Calculated properties

Q: What does DFT-r2SCAN give for InAl11O17 (P6_3/mmc)?
A: The shear modulus of elasticity is 84.5 GPa, the Young's modulus E is 217 GPa, the lateral contraction ratio ν is 0.29, the crystallographic density D_x is 3.66 g cm⁻³, the bulk modulus under hydrostatic loading is 169 GPa and the universal elastic anisotropy (A_U) is 0.73.